Computed values

With r2SCAN, we obtain for lanthanum at the coincidence-lattice interface of copper (111) with the nitrogen-terminated (111) face of TiN (substituting on the most open Cu site, one solute atom per 0.66 nm², matched at 4:3 surface cells, rotated by 30°, TiN strained by -2.4% and -2.4%) (remark: not checked against measurements; an idealized interface, with no sites tried inside the TiN; may depend strongly on the coverage; the two sides sheared, so it depends on the coverage) a ΔE_seg (bulk Cu substitutional reference, negative = exothermic segregation) of 0.34 eV.
With HSE06, we obtain for nitrogen substituting for oxygen complexed with zirconium substituting for hafnium in orthorhombic HfO2 (space group Pca21, no. 29) (charge 0, spin 1/2, on the O site with 3 Hf at a mean 2.10 Å, about C1 symmetry, nucleus: Zr with 6 O at 2.04 to 2.24 Å and 1 N at 2.19 Å, part of the defect, 2.19 Å from the atom with the most spin) (remark: the electron may be partly the host's own) an integrated spin magnetization in the atom's Voronoi volume of -0.007 electrons, a s-projected spin magnetization within the atom's PAW sphere of -0.002 electrons, a d-orbital spin population in the atom's PAW sphere of -0.008 electrons and a f-projected spin magnetization within the atom's PAW sphere of 0.001 electrons.
With rev-vdW-DF2, we obtain for the band of the O-H stretch of weakly hydrogen-bonded OH bonded to Si (the higher in wavenumber of 2 such; one mode per cell) at the reacting site after the step O-SiMe3* + MoO2Cl2 → O-MoO2Cl* + SiMe3Cl (earlier: SiMe3(NMe2) binds at O-H and loses NMe2 as HNMe2) on alpha-cristobalite SiO2 (101) surface carrying 4.9 × 10¹⁴ single silanols/cm² (1.6 nm² cell) (remark: such values missed their lab check in r2SCAN+rVV10; the product may have lower forms) an ω_harm of 3626 cm^-1.
Calculations on calcium substituting for aluminum complexed with a hydrogen interstitial defect in wurtzite AlN (space group P63mc, no. 186) (net spin 1 μB at charge -1 and 0 μB at charge -2) with r2SCAN (remark: one charge is never the lowest (negative U); the pair isn't bound at some charges; from an extrapolated curve; such barriers missed their lab check, and real ones can be far lower) yield a hole capture barrier Eb (classical, CCD, initial charge state q = -2) of 0.89 eV.
With RPBE on r²SCAN geometries, we obtain for vacancy-mediated scandium diffusion in cubic TiN (space group Fm-3m, no. 225) (on Ti's site, paired with a vacancy of Ti, rich limits set by the pure elements or spontaneous vacancies, ignoring other compounds) (remark: the same calculation in r2SCAN missed its lab check; diffusion in real samples may be far faster) a Ti-rich activation energy for diffusion via equilibrium vacancies of 5.34 eV and a N-rich activation energy for diffusion via equilibrium vacancies of 3.57 eV.
With ωB97M-V//r²SCAN+rVV10, we obtain for aniline adsorbed on fluorinated MgO(111), with 13.1 bridging F per nm² (coverage 1.09 per nm², intact) (remark: not checked against measurements) a binding energy to the surface (negative if bound) of -0.52 eV.
Calculations on a perovskite (SrZrO3)_8 cell with 1 Sr missing and Ta occupying 2 of the Zr positions (lowest arrangement found, stress-free, space group P1, pseudocubic axes a ≤ b ≤ c, single domain at 0 K and fixed strain) with LDA (remark: the same calculation in r2SCAN+rVV10 missed its lab check; the cell is polar, so this may be a frozen ferroelectric's response) yield an isotropic average of the static dielectric tensor of 38.8, a zero-frequency relative permittivity along a of 40.2, a b-axis static dielectric constant of 39.6 and a static relative permittivity along the c axis of 36.5.
With HSE06 on r²SCAN geometries, we obtain for an In atom (bonded to 6 O; 3.66 Å from the defect) at an O vacancy with one H 3.3 Å away (charge -1; as H on metal; the missing O was bonded to 3 In; the metals nearest to the vacant site are In at 1.4 Å, In at 1.9 Å, In at 2.3 Å, In at 3.1 Å and In at 3.8 Å) in amorphous In2O3 (remark: such values missed their lab check, which had only other elements; a learned potential made the glass; metals trap two of the electrons, and in HSE06 such forms are almost never as stable as charge +1; the sign means little, as η is near 1) a C_Q(¹¹⁵In) of 123 MHz.
With RPBE//rev-vdW-DF2, we obtain for CH3 on Cp-precovered Ru(0001) (1.9 Cp/nm²) (1.59 nm² cell) (remark: the same calculation in rev-vdW-DF2 missed its lab check on clean surfaces) a ΔE_ads (negative for stable adsorption) of -1.57 eV.
With HSE06, we obtain for chlorine interstitial (Cl_i) in a-In-Ga-Zn-O with In:Ga:Zn = 2:3:1 (mean over sites) (remark: a learned potential made the glass; not checked against measurements; a lower hop is often missed; one hop doesn't show how mobile it is) a minimum hopping barrier Eb of Cl in charge state -1 of 1.11 eV.
With PBEsol, we obtain for interstitial palladium diffusion in theta-Al2O3 (path: the lowest for long-range travel along one line, charge +2) (remark: a rival form or path lies close; not checked against measurements) a minimum eigenvalue of ΔPij = Pij(saddle) − ⟨Pij(ground state)⟩, averaged over orientations, P being the elastic dipole tensor (positive for expansion) of -9.6 eV, a ΔP2 (ΔP1 ≤ ΔP2 ≤ ΔP3), principal values of the saddle-point elastic dipole minus the orientation-averaged ground-state dipole, positive = expansive of 7.2 eV and a largest eigenvalue of ΔPij = Pij(saddle) − ⟨Pij(ground state)⟩ averaged over orientations (positive for lattice expansion) of 13.9 eV.
With rev-vdW-DF2, we obtain for *MoOF4 → *MoF4 + *O on Mo(110) predosed with boron to 23.2 atoms nm⁻² (1.12 nm² cell) (remark: DFT didn't follow the whole path) a d(Mo–O) at the transition state for the bond being cleaved of 2.85 Å, a magnitude of the TS imaginary frequency with the slab atoms held fixed of 54 cm^-1 and a Q_ads^TS (Bader, net) of -1.10 e.
With r2SCAN, we obtain for a Zn vacancy with added H near the interface of amorphous Al2O3 on ZnO(11-20) (2.3 Å into the ZnO from interface 1) (remark: one site in one model; not checked against measurements) an energy of reaction for passivation, with the atomic chemical potential fixed by H2 molecules and EF at the centre of the ZnO band gap (negative if energy is released) of -2.61 eV.
With RPBE on r²SCAN geometries, we obtain for Mg dissolved in hexagonal VN (space group P-6m2, no. 187) (rich limits set by the pure elements or spontaneous vacancies, ignoring other compounds) (remark: the same calculation in r2SCAN missed its lab check; a structure wasn't relaxed in its final electronic state; this route is in doubt) an activation energy for V-vacancy-mediated diffusion at equilibrium under V-rich conditions, referenced to the most stable site of 5.91 eV and an equilibrium activation energy for diffusion by the V vacancy mechanism, relative to its most stable site (N-rich limit) of 3.96 eV.
Calculations on F-43m CdTe containing 9.0×10²⁰ cm⁻³ of Al_Cd defects (6.25% of Cd sites) (periodic array of neutral dopants, at the undoped r2SCAN+rVV10 lattice, no spin-orbit coupling) with r2SCAN (remark: the same calculation in HSE06 missed its lab check; the sampled k-points may miss some valleys) yield a Fermi energy referenced to the VBM of 2.291 eV, a blue shift of the absorption edge of 1.217 eV, an optical m* for n-type carriers of 0.375 m_e and an intraband plasma frequency of 1.82 eV.
With ωB97X-D3(BJ), we obtain for the product complex of the gas-phase protolysis ScCp2Cl + HI → ScCp2I + HCl (singlet) a S − S(separated reactants) at 298 K and 1 bar of -150.2 J/(mol K) and a net Hirshfeld charge on the first reactant moiety of 0.15 e.